Calculated properties

Compound & Space group & Theory & Theoretical direct band gap with SOC [eV] \\
\hline
As$_{3}$I$_{7}$S & Cm & r2SCAN+rVV10 & 1.61 \\
K$_{2}$S$_{9}$Sb$_{2}$Y$_{2}$ & Pba2 & r2SCAN & 1.71 \\
Hg(CF3SO3)2·2H2O & P-1 & r2SCAN+rVV10 & 4.14 \\
Cs4AuSF & I4mm & r2SCAN+rVV10 & 1.83 \\